Simulation summary

Al4As3Sb [Cm], Si substituting for As (site 3 of 4), 1 in 12 / DFT (r2SCAN) / substitutional energy 2.1 eV
A15 AuV3 [Pm-3n, No. 223], Ti-on-Au substitution, 1-in-8 replacement / MS-PBEl (remark: doubtful: it includes the strain energy of another functional's geometry) / substitutional energy 0.2 eV
CdI2-type HfSe2, I-on-Se substitution, 1-in-18 replacement / rVV10 / substitutional energy 0.2 eV
Ga7P2As3Sb2 [P1, No. 1], Cd-on-Ga substitution (site 7 of 7), 1-in-14 replacement / DFT-PBEsol / substitutional energy 0.7 eV
Ag3PSe4 [Pmn2_1, No. 31], Te-on-P substitution, 1-in-4 replacement / DFT (r2SCAN) / substitutional energy 1.3 eV
MoCaSiO5 [C2/c, No. 15], In-on-Si substitution, 1-in-4 replacement / DFT-PBEsol / substitutional energy 4.4 eV
tetragonal WO3 [P4/ncc, No. 130], Hf-on-W substitution, 1-in-8 replacement / MS-PBEl (remark: doubtful: it includes the strain energy of another functional's geometry) / substitutional energy -0.1 eV
benitoite-type BaSi4O9, Pb-on-Si substitution (4-fold site), 1-in-8 replacement / DFT-PBEsol / substitutional energy 7.4 eV
SnGe2Te3 [Cm, No. 8], Ga-on-Ge substitution (site 4 of 4), 1-in-12 replacement / PET-OMAD-S (machine-learned potential) / substitutional energy -0.2 eV
Al2InN2As [Cm, No. 8], C-on-N substitution (site 1 of 4), 1-in-12 replacement / PET-OMAD-S (machine-learned potential) / substitutional energy 2.3 eV
ordered Ga0.5Al0.5As0.75Sb0.25 [P3m1, No. 156], Si-on-Al substitution (site 2 of 2), 1-in-8 replacement / DFT-PBEsol / substitutional energy 1.5 eV
NiV [Pnma, No. 62], Nb-on-vanadium substitution (10-fold site), 1-in-16 replacement / DFT-PBEsol / substitutional energy 0.1 eV